compound  case  method  remark  Ta local moment for q = +1 (PAW sphere) [μ_B]
antimonselite (Sb₂Se₃)  tantalum atom occupying an antimony lattice site, 4c Wyckoff site, 5 Se neighbors, mean distance 2.84 Å  r2SCAN+rVV10  the spin is unsure; this charge state isn't settled  0.50